First-principles data

## amorphous InGaZnO$_{4}$ with a low mass density of 5.53 g cm⁻³, O atom (bonded to 4 Zn; to 5 Zn without the defect; 3.62 Å from the defect) at an O vacancy (charge +2; the missing O was bonded to 1 In, 2 Ga and 1 Zn; nearest metals In at 2.4 Å, Ga at 2.5 Å, Zn at 2.5 Å, Ga at 2.7 Å and Ga at 3.3 Å)
DFT-r2SCAN results
remark: not checked against measurements; a learned potential made the glass; without the cell's charged background, about 0.2 eV higher per unit of positive charge; with the core hole its sign may differ
initial-state O 1s binding-energy shift (relative to its element's mean in the defect-free film): 0.32 eV
initial-state O 1s binding-energy shift (relative to the same atom without the defect): -0.07 eV